| crystal | system | method | remark | EB(Hf 4f7/2) (adsorbate-free surface E_vac = 0, calibrated to one experimental line) [eV] |
|---|---|---|---|---|
| amine-functionalized monoclinic HfO₂(001) bearing 3.8 bridging NH₂ and 3.8 bridging OH groups per square nanometer | surface Hf atom (bonded to 5 O and N, and to Br of the adsorbate; 1.2 Å below the adsorbate-free surface's top heavy atom) beside reacted HBr (split into Br (on Hf) and H (on O)), adsorbed at a surface density of 0.95 × 10¹⁴ per cm² | HSE06 ΔSCF on r2SCAN+rVV10 geometries | its lab check passed, but had no case like this; the surface is metastable, as it has a lower form; its calibration, in a metal, may not carry over; other products may be lower; less sure for a transition metal in a compound | 20.55 |